Calculated properties

monoclinic HfO2 (space group P21/c), interstitial Mo, charge +3, spin 1/2, about C1 symmetry, nucleus: Hf with 7 O at 2.06 to 2.21 Å, 2.89 Å from the atom with the most spin by HSE06 hybrid DFT (remark: hardly checked against measurements for such a metal; the isotropic part lacks core polarization) → A_iso(¹⁷⁷Hf) -7.96 MHz, b(¹⁷⁷Hf) in A∥ = a + 2b 2.06 MHz